compound; symmetry; theory; V/N [Å3/atom]
NdCu2Al; Pnma, #62; r2SCAN; 18.3
CoFe3(PO4)4; Pm, #6; r²SCAN+U; 11.4
Ba2NBr; R-3m, #166; r2SCAN; 29.4
Ni3(PO4)(P2O7); P21/c; r²SCAN+U; 11.5